Simulation summary

1. Mg2Zn2S3Se (No. 6), [010] axis strained by +1.6%, remaining dimensions unchanged: GGA-PBEsol static dielectric constant 8.2
2. PbSn2ZnSe2S2 (Cm): GGA-PBEsol (remark: doubtful) static dielectric constant 34.1
3. Na2LiBrI2 (No. 63): GGA-PBEsol static dielectric constant 13.3
4. strontium zinc oxide (Sr2ZnO3) (No. 62): GGA-PBEsol static dielectric constant 14.3
5. zinc-blende ZnSe (No. 216): SOGGA (remark: doubtful) static dielectric constant 10.1; vs measured: static permittivity 9.25 (296 K, below 20 Hz, capacitance)
6. MgZnSSe (No. 115), +3% equibiaxial strain in (001): r²SCAN static dielectric constant 8.1
7. MgIn2GeN4 (No. 121): GGA-PBEsol (remark: doubtful) static dielectric constant 11.7
8. barium hafnium oxide (Ba3Hf2O7) (No. 139): GGA-PBEsol static dielectric constant 36.4
9. Ba3Sr3As2PBr3 (No. 8), +2.4% equibiaxial strain in (010): r²SCAN static dielectric constant 13.5
10. rock-salt CaO (No. 225), under uniaxial strain of -0.8% in the [110] direction: r²SCAN+D3(BJ) static dielectric constant 13.4; vs measured: unstrained CaO (Fm-3m): static permittivity 11.8 (ceramic, at 1 MHz)
11. BeNaAgSiSe4 (No. 82): GGA-PBEsol static dielectric constant 9.6
12. Cs2InGaH4 (Amm2): r²SCAN (remark: doubtful) static dielectric constant 9.0
13. CsBrF2 (Pnnm), +1.5% biaxial strain in the (010) plane: GGA-PBEsol static dielectric constant 6.1
14. Cs2TiBr4Cl2 (No. 139): r²SCAN+D3(BJ)-ATM static dielectric constant 6.5
15. Al2SiSe (No. 122): r²SCAN+D3(BJ) static dielectric constant 11.6
16. cesium cadmium tin telluride (Cs2Cd2SnTe4) (No. 12), [100] axis strained by -3%, remaining dimensions unchanged: GGA-PBEsol static dielectric constant 20.3
17. TaIrGe (F-43m): GGA-PBEsol static dielectric constant 25.8
18. IrInS (Pmn21): SOGGA (remark: doubtful) static dielectric constant 32.1
19. Cs2Ca2Br5Cl (No. 38): r²SCAN static dielectric constant 8.6
20. Ba2CaCl6 (P-62m): GGA-PBEsol static dielectric constant 11.2
21. MgSnP2O8 (No. 12): r²SCAN static dielectric constant 7.9
22. PbZn3Te2Se2 (No. 35): GGA-PBEsol (remark: doubtful) static dielectric constant 16.1
23. zirconium rhodium arsenide (ZrRhAs) (No. 216): r²SCAN+D3(BJ)-ATM static dielectric constant 21.2
24. aluminum gallium sulfide (AlGa3S6) (No. 1): r²SCAN static dielectric constant 8.9